Computed values

AgCuAl2Se4 (#121)
functional: GW (G₀W₀@HSE06)
calculated bandgap: 1.97 eV

GaAlAs2 (#25)
functional: DFT-HSE06
calculated smallest valence-to-conduction band gap at the same k-point: 2.015 eV